transition-state theory on optB88-vdW//r2SCAN+rVV10 (no better than guessing on published processes) gives the initial uptake of MoCl5 after the inhibitor ethanol (100 Pa; a layer with a one-molecule gap in each cell wherever it stays) on Mo(110) (clean) vs. a-SiO2 (4.1 OH nm⁻²) (precursor pressure at the surface 10 Pa) (remark: r2SCAN+rVV10 missed its lab check on sticking probabilities; first steps on ideal surfaces, not a film's selectivity; one patch of a glass that a learned potential made; the slab has a lower form; this approach missed its lab check on selectivity; uptake on Mo(110) is rough) a log10 of the relative uptake rate on Mo(110) versus SiO2 at 250 °C of 0.0.